First-principles data

magnesium alanate (P2) was studied in G₀W₀@r2SCAN, before the exciton, where its calculated Eg (G0W0, no excitonic correction) equals 5.57 eV.
Within G₀W₀@r2SCAN, before the exciton, sodium hydrosulfide (P2₁/m) is found to have a calculated Eg (G0W0, no excitonic correction) of 5.81 eV.